Calculations on Zr6ON (R32) with r2SCAN meta-GGA yield an energy of formation of -1.28 eV/atom.
With r2SCAN meta-GGA, we obtain for Co2MgB2 (I4/mmm) an energy of formation of -0.23 eV/atom.
Calculations on hexagonal Cs2NaFeF6 (R-3m) with r2SCAN+U yield an energy of formation of -2.96 eV/atom.
Calculations on AmNpBa2O6 (Fm-3m) with r2SCAN meta-GGA yield an energy of formation of -3.22 eV/atom.
With r2SCAN+rVV10, we obtain for RaAt2 (Fm-3m) an energy of formation of -1.75 eV/atom.
With r2SCAN meta-GGA, we obtain for CoNiS4 (P2_1/c) an energy of formation of -0.44 eV/atom.
With r2SCAN meta-GGA, we obtain for GaFr3F6 (Fm-3m) an energy of formation of -2.98 eV/atom.
Calculations on PtCoBiO6 (P-31c) with r2SCAN+U yield an energy of formation of -0.95 eV/atom.
With r2SCAN meta-GGA, we obtain for Zn2TlRb2F7 (I4/mmm) an energy of formation of -2.65 eV/atom.
Calculations on AsTe5 (Cmmm) with r2SCAN+rVV10 yield an energy of formation of 0.08 eV/atom.
With r2SCAN meta-GGA, we obtain for InTi3H (Pm-3m) an energy of formation of -0.34 eV/atom.
Calculations on AgIrScY (F-43m) with r2SCAN meta-GGA yield an energy of formation of -0.63 eV/atom.
With r2SCAN+rVV10, we obtain for Ca4SbNSe (Cmcm) an energy of formation of -1.54 eV/atom.
With r2SCAN+rVV10, we obtain for VO(PO4) (C2/m) an energy of formation of -2.45 eV/atom. As measured, VO(PO4) (phase not stated) has a formation enthalpy of -1658.5 kJ/mol (298 K).
With r2SCAN meta-GGA, we obtain for Zr5Sc4 (I4/mmm) an energy of formation of 0.07 eV/atom.
With r2SCAN meta-GGA, we obtain for RbYb(SO4)2 (P2/c) an energy of formation of -2.17 eV/atom.